Task: estimate the PBEsol result for Ga substituting for Zn (10-fold site) in LuZn12 (C2/m) (1 in 24).
Answer: density of states within about 0.4 eV of the Fermi level 0.210 states/eV per atom

Q: What does LDA give for Ga-site Hg (Hg(Ga)) (11-fold site) in Co2Ga3 (P-3m1, #164) (16.7% Hg doping)?
A: The density of states within about 0.4 eV of the Fermi level is 0.814 states/eV per atom.